First-principles data

formula, space group, case, theory, remark, result
Fe6CoNi5, P4/mmm, "Ir substituting for Co, 1 in 4", DFT (PBEsol), -, cell parameter a 3.509 angstrom; lattice parameter c 10.57 angstrom; average distance from the dopant site to its 12 nearest neighbors 2.519 angstrom; volume change per atom 0.759 %
Cs2ThBrI5, I4mm, "Ra-on-Cs substitution (Ra_Cs), 1 out of 8", DFT (r2SCAN), -, cell parameter a 8.641 angstrom; lattice parameter c 11.69 angstrom; average distance from the dopant site to its 12 nearest neighbors 4.128 angstrom; volume change per atom -0.429 %
RaCd2P2, P-3m1, "Te substituting for P, 1 in 12", DFT (r2SCAN), -, cell parameter a 4.521 angstrom; lattice parameter c 7.822 angstrom; average distance from the dopant site to its 4 nearest neighbors 3.019 angstrom; volume change per atom 3.325 %
Ba4NiSbO8, P2/m, -, DFT (r2SCAN), -, cell parameter a 5.767 angstrom; unit cell dimension b 5.754 angstrom; lattice parameter c 7.153 angstrom
Zr2B, R-3m, -, DFT (r2SCAN), -, cell parameter a 3.204 angstrom; lattice parameter c 34.48 angstrom
chromium nitride (CrN), I4/mmm, "Sb-on-Cr substitution (Sb_Cr), 1 out of 16", DFT (r2SCAN), -, cell parameter a 2.970 angstrom; lattice parameter c 4.177 angstrom; average distance from the dopant site to its 6 nearest neighbors 2.100 angstrom; volume change per atom 2.954 %
Fe5Co4, I4/mmm, -, DFT (PBEsol), -, cell parameter a 8.409 angstrom; lattice parameter c 2.793 angstrom; theoretical density 8.659 g/cm^3; nearest-neighbor distance averaged over all atoms 2.416 angstrom; closest atom–atom distance 2.412 angstrom
V9Se8, P1, "Bi-on-Se substitution (Bi_Se) (site 2 of 8), 1 out of 16", DFT (r2SCAN), -, cell parameter a 6.741 angstrom; unit cell dimension b 6.793 angstrom; lattice parameter c 6.848 angstrom; average distance from the dopant site to its 6 nearest neighbors 2.767 angstrom; volume change per atom 2.032 %
NbOBr2, -, "V substituting for Nb in a sheet, 1 in 8", hybrid DFT (HSE06), -, cell parameter a 3.879 angstrom; unit cell dimension b 6.990 angstrom; out-of-plane distance between the outermost atoms 4.181 angstrom; average distance from the dopant site to its 2 nearest neighbors 1.848 angstrom; relative variation of the area per atom -0.782 %
Zr2Cu2P3, P-1, "Sb-on-P substitution (Sb_P) (next to 4 Cu and 3 Zr), 1 out of 12", DFT (r2SCAN), -, cell parameter a 3.701 angstrom; unit cell dimension b 7.054 angstrom; lattice parameter c 9.355 angstrom; average distance from the dopant site to its 7 nearest neighbors 2.666 angstrom; volume change per atom 2.862 %
SrRhSn, P4/nmm, -, DFT (r2SCAN), -, cell parameter a 4.543 angstrom; lattice parameter c 7.512 angstrom
Sc4IrCu2Al, R-3m, "Ta-on-Sc substitution (Ta_Sc) (next to 3 Al, 4 Cu, 1 Ir and 6 Sc), 1 out of 16", DFT (r2SCAN), -, cell parameter a 4.606 angstrom; lattice parameter c 22.73 angstrom; average distance from the dopant site to its 14 nearest neighbors 2.980 angstrom; volume change per atom -0.820 %
Y6GeTe3Se2, C2/m, -, DFT (r2SCAN), -, cell parameter a 7.278 angstrom; unit cell dimension b 12.60 angstrom; lattice parameter c 7.464 angstrom; theoretical density 5.882 g/cm^3; nearest-neighbor distance averaged over all atoms 2.905 angstrom; β (conventional cell) 108.9 deg
Ta9Nb2, C2/m, -, DFT (r2SCAN), -, cell parameter a 15.53 angstrom; unit cell dimension b 4.666 angstrom; lattice parameter c 5.485 angstrom; theoretical density 15.17 g/cm^3; nearest-neighbor distance averaged over all atoms 2.845 angstrom; β (conventional cell) 90.20 deg
AgSnBi, F-43m, "Ca-on-Ag substitution (Ca_Ag), 1 out of 8", DFT (r2SCAN), -, cell parameter a 6.985 angstrom; average distance from the dopant site to its 8 nearest neighbors 3.192 angstrom; volume change per atom 3.532 %
MgBeZn2O4, I-42m, -, DFT (r2SCAN), -, cell parameter a 4.389 angstrom; lattice parameter c 8.617 angstrom
Ti5RuFe4, P4/mmm, "Nb substituting for Ti (site 1 of 3), 1 in 20", DFT (r2SCAN), -, cell parameter a 2.973 angstrom; lattice parameter c 14.85 angstrom; average distance from the dopant site to its 8 nearest neighbors 2.574 angstrom; volume change per atom 0.484 %
Sc3Ir2In3, P-62m, -, DFT (r2SCAN), -, cell parameter a 7.451 angstrom; lattice parameter c 3.291 angstrom
MgRh2Si, P4/mmm, -, DFT (r2SCAN), doubtful, cell parameter a 2.929 angstrom; lattice parameter c 6.354 angstrom
MgCo2P2, I4/mmm, "Fe-on-Co substitution (Fe_Co), 1 out of 10", DFT (r2SCAN), -, cell parameter a 3.726 angstrom; lattice parameter c 9.029 angstrom; average distance from the dopant site to its 4 nearest neighbors 2.174 angstrom; volume change per atom 0.099 %
Ti2AlN MAX phase, -, "Sb-on-Ti substitution (Sb_Ti), 1 out of 16", DFT (r2SCAN), -, cell parameter a 2.982 angstrom; lattice parameter c 13.98 angstrom; average distance from the dopant site to its 3 nearest neighbors 2.628 angstrom; volume change per atom 3.029 %
TaMo3S4Te4, Pm, -, r2SCAN+rVV10, -, cell parameter a 5.849 angstrom; unit cell dimension b 3.367 angstrom; lattice parameter c 13.65 angstrom
HfWSi, Pnma, "Co-on-Si substitution (Co_Si), 1 out of 8", DFT (r2SCAN), -, cell parameter a 6.897 angstrom; unit cell dimension b 3.500 angstrom; lattice parameter c 8.161 angstrom; average distance from the dopant site to its 9 nearest neighbors 2.651 angstrom; volume change per atom -0.142 %
BaAg2Ga3, P6/mmm, -, DFT (PBEsol), -, cell parameter a 5.704 angstrom; lattice parameter c 4.422 angstrom; theoretical density 7.493 g/cm^3; nearest-neighbor distance averaged over all atoms 2.846 angstrom; mean bond length at the Ag site for 6-fold coordination 2.757 angstrom